Simulation summary

Q: What does LAK give for zinc-blende AlAs (F-43m)?
A: The energy of formation is -0.58 eV per atom.
In the lab, AlAs (F-43m) shows a formation enthalpy of -116.3 kJ/mol (cubic, 298 K).

Q: What does revPBE+D3 give for kagome-staircase nickel orthovanadate (remark: D3 may have made this false)?
A: The energy of formation is -1.47 eV per atom.

Task: estimate the HSE06 hybrid DFT result for Sr2SnS3F2 (Pnma).
Answer: energy of formation -2.30 eV per atom

Task: estimate the vdW-DF3-opt2 result for C15 HoPt2.
Answer: energy of formation -1.13 eV per atom